formula	symmetry	system	functional	theoretical band gap [eV]
YInSc2Al2N6	Cm	-	r2SCAN+SOC	1.52
HfTiCN	I4_1md	on the lattice of HfZrCN	PBEsol+DMFT	0.00